Calculated properties

Formula, System, Functional, Mean bond length from Pb to the ligand's O [Å], Mean bond length from Pb to hydroxide [Å], Mean bond length from Pb to water [Å], Number of hydrogen bonds donated to the outer waters, Number of hydrogen bonds accepted from the outer waters
aqueous [Pb(H₃SiO₄)(OH)(H₂O)₂] complex, "seesaw, singlet, ligand bound by 1 O, protonated at O ×3; ligand, in any protonation state: silicate", B3LYP-D4/C-PCM with 12 explicit outer waters, 2.313, 2.299, 2.654, 6, 6